Computed values

When bcc K(111) grown on L10 NbIr(101), coincidence cell 2 is calculated with r2SCAN+rVV10, the work of separation is 1.17 J/m², the shortest distance across is 3.17 Å and the contact potential is -2.09 eV.
We ran r2SCAN+rVV10 on hexagonal VP(10-10) grown on cubic SrS(100) (remark: this method failed a lab check: work of separation) and found that its work of separation is 0.442 J/m².
When tetragonal TiAl(110) grown on rock-salt MgO(100) is calculated with r2SCAN+rVV10 (remark: this method failed a lab check: work of separation), the work of separation is 0.645 J/m².
When orthorhombic V2MoO8(010) grown on tetragonal Rb2HgO2(101) is calculated with r2SCAN+rVV10, the work of separation is 1.24 J/m² and the shortest distance across is 1.76 Å.
We ran r2SCAN+rVV10 on orthorhombic Bi2TeO6(010) grown on tetragonal HfO2(100) and found that its work of separation is 2.12 J/m², its shortest distance across is 2.04 Å and its interface dipole is 1.53 eV.
We ran r2SCAN+rVV10 on cubic ZnSe(110) grown on perovskite NdGaO3(001) and found that its work of separation is 1.30 J/m², its shortest distance across is 2.00 Å and its interface dipole is 0.861 eV.
We ran r2SCAN+rVV10 on Fm-3m NaF(100) on P4/mmm K2PdCl4(001) and found that its work of separation is 0.194 J/m², its shortest distance across is 2.66 Å and its interface dipole is 0.928 eV.
We ran r2SCAN+rVV10 on cubic ZnS(110) grown on tetragonal CuGaSe2(110) and found that its work of separation is 1.17 J/m², its shortest distance across is 2.25 Å and its interface dipole is -0.0960 eV.
We ran r2SCAN+rVV10 on TiO2(112) (I41/amd) grown on rhombohedral CdCN2(01-12) and found that its work of separation is 0.632 J/m², its shortest distance across is 2.03 Å and its interface dipole is 1.15 eV.
When MAX-phase V2GaC(0001) grown on orthorhombic TiGe2(010) is calculated with r2SCAN+rVV10, the work of separation is 4.24 J/m², the shortest distance across is 2.56 Å and the contact potential is 0.200 eV.
We ran r2SCAN+rVV10 on hexagonal Ru(0001) grown on monoclinic HfO2(10-1), coincidence cell 2 (remark: this method failed a lab check: work of separation) and found that its work of separation is 1.48 J/m².
When Fm-3m Na2S(110) on Fm-3m BaS(100) is calculated with r2SCAN+rVV10, the work of separation is 0.685 J/m², the shortest distance across is 2.83 Å and the interface dipole is 0.487 eV.
We ran r2SCAN+rVV10 on C2/m HgCdO2(11-1) on P-1 Ca2V2O7(101), fit 3 and found that its work of separation is 0.715 J/m², its shortest distance across is 2.19 Å and its interface dipole is -0.389 eV.
When body-centered tetragonal In(101) grown on orthorhombic CsPbBr3(010) is calculated with r2SCAN+rVV10 (remark: this method failed a lab check: work of separation), the work of separation is 0.397 J/m².
When wolframite-type NiWO4(010) grown on monoclinic MgWO4(010), coincidence cell 2 is calculated with r2SCAN+rVV10, the work of separation is 1.83 J/m², the shortest distance across is 2.08 Å and the interface dipole is 0.455 eV.
We ran r2SCAN+rVV10 on zircon-type HfSiO4(110) grown on cubic BaS(100) and found that its work of separation is 0.375 J/m², its shortest distance across is 2.84 Å and its interface dipole is 0.369 eV.
We ran r2SCAN+rVV10 on body-centered tetragonal In(001) grown on tetragonal AgGaS2(110) (remark: this method failed a lab check: work of separation) and found that its work of separation is 0.628 J/m².
We ran r2SCAN+rVV10 on α-Al(100) grown on orthorhombic Sr3Sn2O7(100) (remark: this method failed a lab check: work of separation) and found that its work of separation is 1.08 J/m².
We ran r2SCAN+rVV10 on cubic ZrN(100) grown on C15 MgCu2(100), coincidence cell 2 and found that its work of separation is 2.02 J/m², its shortest distance across is 2.23 Å and its contact potential is -2.16 eV.
We ran r2SCAN+rVV10 on Ir(111) on ZnO(10−10) (wurtzite structure) (remark: this method failed a lab check: a work of adhesion's change between two substrates) and found that its work of separation is 1.70 J/m², its work of adhesion (at most twice the metal's surface energy) is 1.70 J/m² and its contact angle is 115 degrees.
When hexagonal V2AlC(0001) grown on cubic MgAl2O4(111) is calculated with r2SCAN+rVV10 (remark: this method failed a lab check: work of separation), the work of separation is 2.86 J/m².
We ran r2SCAN+rVV10 on α-W(110) grown on cubic TaC(100), coincidence cell 2 and found that its work of separation is 3.85 J/m², its shortest distance across is 2.17 Å and its contact potential is 1.41 eV.
We ran r2SCAN+rVV10 on cubic NaF(100) grown on orthorhombic CsS(101), coincidence cell 2 and found that its work of separation is 0.218 J/m², its shortest distance across is 2.99 Å and its interface dipole is 0.923 eV.
We ran r2SCAN+rVV10 on P63/mmc Ru(0001) on Pm-3m SrTiO3(100), fit 2 (remark: this method failed a lab check: work of separation) and found that its work of separation is 1.80 J/m².